α-cristobalite SiO2 in P41212, -2% uniaxial strain along [110] / DFT-PBE / strain energy: 1.446 meV atom⁻¹ / uniaxial stress (+ tensile, − compressive): -1.111 GPa